Computed values

Calculations on SnSi2O6 (C2) (at 9 GPa) with DFT (PBE) yield a calculated energy gap of 3.31 eV.

Calculations on Ta4Mn9Co3 (P-6m2) with DFT (PBE) yield a volume of 13.1 Å^3/atom.